Simulation summary

Crystal	Space group	System	Method	Remark	Result
Ni2AuCu	P4mm	-	DFT-PBEsol	-	a-axis lattice constant 2.710 Å; c-axis length 6.719 Å; D_calc 12.71 g/cm³; mean nearest-neighbor separation 2.476 Å; shortest interatomic distance 2.385 Å
Zn7Ga3	P-1	-	r²SCAN+SOC	-	electronic density of states near the Fermi level (within about 0.4 eV) 0.239 states/eV per atom
awaruite (Ni3Fe)	-	substitutional indium impurity at the nickel site, 8.33% In-doped	DFT (r2SCAN)	-	electronic density of states near the Fermi level (within about 0.4 eV) 0.702 states/eV per atom; degree of spin polarisation around EF -56.66 %; net magnetic moment of the simulation cell (spin only) 19.45 μ_B; highest spin moment of any atom 3.141 μ_B
MgPb2S2Se	P-3m1	-	DFT (LDA)	doubtful: it includes the strain energy of another functional's geometry	E_f -0.80 eV atom⁻¹
WPd3Cu2	P4/mmm	substitutional chromium impurity at the tungsten site, substitution level 1/4	hybrid DFT (HSE06)	doubtful: it includes the strain energy of another functional's geometry	energy of substitution 0.03 eV
NiPd3Au2Zn2	Fmmm	-	DFT-PBEsol	-	calculated energy band gap 0.00 eV
AuInSn	C2/m	-	hybrid DFT (HSE06)	-	atomic volume 24.8 Å^3/atom
Sc3Zn2Ga	P4/mmm	-	WC	-	electronic density of states near the Fermi level (within about 0.4 eV) 0.732 states/eV per atom